Simulation summary

diamond-cubic Ge (No. 227), Ni<sub>Ge</sub>, most favourable atomic arrangement for each defect charge | DFT-HSE06 (remark: the spin is unsure; a charge isn't stable at this strain) | formation energy relative to the unstrained crystal at -2% biaxial strain in the (001) plane, most stable orientation, defect charge 0: -196 meV | formation energy relative to the unstrained crystal at +2% biaxial strain in the (001) plane, most stable orientation, defect charge 0: -58 meV